Computed values

Task: estimate the G0W0 from r2SCAN result for V₂O₅ (space group Pmmn) (remark: or more).
Answer: maximum eigenvalue of the G0W0 electron effective mass tensor 50 mₑ